Formula; Space group; Theory; B0 [GPa]
NiSnF₈; P1̄; r²SCAN+rVV10; 37
BiZnAsO₆; P3̄1c; r2SCAN meta-GGA; 165
Th₂Ta₄Al₇; R3̄m; r2SCAN meta-GGA; 118
NaLa(O₂)₂; Pc; r2SCAN meta-GGA; 88
GaTaN₂; R3m; r2SCAN meta-GGA; 255
RbSbS₃; Pca2₁; r²SCAN+rVV10; 18
BaSc₃Ru₂Ge; I4/mmm; r2SCAN meta-GGA; 26
Ni₄ZnB₄; Immm; r2SCAN meta-GGA; 223
PbP₂N₄; Pna2₁; r²SCAN+rVV10; 105
Y₇Th₂C₃N₃F₆; P3m1; r2SCAN meta-GGA; 133
Hf₂IrPdSnAs; R3m; r2SCAN meta-GGA; 153
Bi₂Se; P3̄m1; DFT (PBEsol); 38
Ca2Ir2Sn; C2/c; r2SCAN meta-GGA; 88
NaCrMo₂O₈; C2/c; r²SCAN+U; 41
Ta₃SbSe₃; P6₃/m; r²SCAN+rVV10; 86
α-ThSi2-type LaSi2; I41/amd; r2SCAN meta-GGA; 82
BaMg₂AsN; Cmcm; r2SCAN meta-GGA; 60
Be₃GePN₅; C2; r2SCAN meta-GGA; 222
Ba₃YIn₂O₄; P2₁/m; DFT (PBEsol); 51
Ta4C5; I4/m; r2SCAN meta-GGA; 266
RbLa₄InTe₄; C2/m; r²SCAN+rVV10; 40
CaMgTe₂; Pnma; r²SCAN+rVV10; 45
CuHgBeAlTe₄; Pc; r²SCAN+rVV10; 55
TiWC₂; P4/mmm; r2SCAN meta-GGA; 333